Simulation summary

crystal	system	theory	remark	result
F-substituted hexagonal La₂O₃(0001), initially bare, with 3.3 O per nm² each swapped for 2 F	reaction O(surface) + 2 HF(g) → 2 F(surface) + H2O(g), surface area of 1.20 nm² per cell	r²SCAN+rVV10	not checked against measurements; a rebuilt layer, which a real surface needn't reach	mean reaction energy (from zero up to this coverage) -3.17 eV; mean reaction energy (from 1.7 per nm² up to this coverage) -3.67 eV
C54-TiSi₂(001), restructured from the clean surface, after adsorbing 11.5 F per nm²	reaction HF(g) → F(surface) + 1/2 H2(g), surface area of 1.57 nm² per cell	r²SCAN+rVV10	not checked against measurements; a rebuilt layer, which a real surface needn't reach	mean reaction energy (from zero up to this coverage) -1.61 eV
initially bare Ru(10-10), after adsorbing 6.5 H per nm²	reaction 1/2 H2(g) → H(surface), 0.92 nm² cell	r²SCAN+rVV10	this method missed its lab check; its electronic state is in doubt; r2SCAN+rVV10's magnetism here may be an artefact	mean reaction energy (from zero up to this coverage) -0.65 eV; mean reaction energy (from 4.4 per nm² up to this coverage) -0.66 eV
GaN(0001), with three F for every four top Ga atoms, after replacing 2.9 N per nm² by 3 F each	reaction N(surface) + 3 HF(g) → 3 F(surface) + NH3(g), surface area of 1.05 nm² per cell	RPBE//r²SCAN+rVV10	not checked against measurements; a rebuilt layer, which a real surface needn't reach; the polar slab has an unscreened field	mean reaction energy (from zero up to this coverage) -1.83 eV; mean reaction energy (from 1.9 per nm² up to this coverage) -2.45 eV
I-adsorbed Si(111) (θ = 10.4 I/nm², clean starting surface: 2×2 with adatoms and rest atoms)	reaction HI(g) → I(surface) + 1/2 H2(g), surface area of 1.53 nm² per cell	rev-vdW-DF2//r²SCAN+rVV10	r2SCAN+rVV10 missed its lab check on metals; a rebuilt layer, which a real surface needn't reach	mean reaction energy (from zero up to this coverage) -1.18 eV
initially clean β-Si₃N₄(10-10) with 3.0 H/nm² adsorbed	reaction 1/2 H2(g) → H(surface), surface area of 1.32 nm² per cell	RPBE//r²SCAN+rVV10	not checked against measurements; a rebuilt layer, which a real surface needn't reach	mean reaction energy (from zero up to this coverage) -1.48 eV; mean reaction energy (from 1.5 per nm² up to this coverage) -1.53 eV
Ge(111) terminated with 1 ML H (one per top Ge atom) and carrying an extra 6.4 H/nm²	reaction 1/2 H2(g) → H(surface), surface area of 1.25 nm² per cell	RPBE//r²SCAN+rVV10	r2SCAN+rVV10 missed its lab check on metals; a rebuilt layer, which a real surface needn't reach	mean reaction energy (from zero up to this coverage) 0.25 eV; mean reaction energy (from 4.8 per nm² up to this coverage) 0.16 eV
initially bare Rh(100), after adsorbing 7.0 F per nm²	reaction 1/2 F2(g) → F(surface), 1.15 nm² cell	RPBE//r²SCAN+rVV10	r2SCAN+rVV10 missed its lab check	mean reaction energy (from zero up to this coverage) -2.43 eV; mean reaction energy (from 3.5 per nm² up to this coverage) -2.39 eV
initially bare rutile TiO2(110), after replacing 1.7 O per nm² by S	reaction O(surface) + 1/2 S2(g) → S(surface) + 1/2 O2(g), 1.15 nm² cell	HSE06//r²SCAN+rVV10	not checked against measurements; sensitive to the slab's thickness	mean reaction energy (from zero up to this coverage) 2.38 eV
clean Ir(100) surface after uptake of 6.8 S atoms/nm²	reaction S(g) → S(surface), surface area of 1.18 nm² per cell	r²SCAN+rVV10	this method missed its lab check	mean reaction energy (from zero up to this coverage) -6.01 eV
rutile SnO₂(110) after hydroxylation to 4.7 terminal and 4.7 bridging OH per nm² and Br exchange of 9.3 OH per nm²	reaction OH(surface) + 1/2 Br2(g) → Br(surface) + 1/2 O2(g) + 1/2 H2(g), surface area of 1.29 nm² per cell	RPBE//r²SCAN+rVV10	not checked against measurements; sensitive to the slab's thickness	mean reaction energy (from zero up to this coverage) 2.15 eV
initially bare (110)-oriented rutile GeO₂ after replacement of 2.8 × 10¹⁴ O atoms/cm² with 2 Cl per atom removed	reaction O(surface) + 2 HCl(g) → 2 Cl(surface) + H2O(g), surface area of 1.07 nm² per cell	RPBE//r²SCAN+rVV10	not checked against measurements; sensitive to the slab's thickness	mean reaction energy (from zero up to this coverage) -0.24 eV; mean reaction energy (from 1.9 per nm² up to this coverage) 0.12 eV
initially bare cubic TaN(100), after adsorbing 2.6 F per nm²	reaction F(g) → F(surface), 0.77 nm² cell	r²SCAN+rVV10	not checked against measurements; the starting surface has a lower form	mean reaction energy (from zero up to this coverage) -5.77 eV
hydroxylated monoclinic ZrO2(001), with 7.5 bridging OH per nm², after replacing 0.9 OH per nm² by Br	reaction OH(surface) + HBr(g) → Br(surface) + H2O(g), 1.07 nm² cell	RPA@PBEsol//r²SCAN+rVV10	not checked against measurements	mean reaction energy (from zero up to this coverage) 0.03 eV
clean Au(100) surface after uptake of 0.7 S atoms/nm²	reaction S(g) → S(surface), surface area of 1.34 nm² per cell	r²SCAN+rVV10	this method missed its lab check	mean reaction energy (from zero up to this coverage) -3.92 eV
initially clean, unterminated 4H-SiC(11-20) after adsorbing 0.9 nm⁻² of S	reaction H2S(g) → S(surface) + H2(g), surface area of 1.07 nm² per cell	RPBE//r²SCAN+rVV10	r2SCAN+rVV10 missed its lab check on metals	mean reaction energy (from zero up to this coverage) -0.97 eV